HISS run on Mn2Ge [P63/mmc], (10-10) surface, 3.6 Å film finished: DOS near E_F (about ±0.2 eV) = 0.287 states/eV per atom, spin polarisation of the electronic states near the Fermi level = 39.91 %, max. atomic spin moment m_s = 4.234 μ_B
PET-OMat-S+D3(BJ) (machine-learned potential) run on Bi5SbS4Te5 [P3m1] finished: ΔE_f = -0.29 eV per atom
DFT (PBEsol) run on BiGa3Pt4Sr2 [C222], Zn_Ga (4-fold site), 1 in 9 finished: DOS near E_F (about ±0.4 eV) = 0.464 states/eV per atom
r2SCAN meta-GGA run on AlAgZr [P63/mmc] finished: DOS near E_F (about ±0.2 eV) = 0.848 states/eV per atom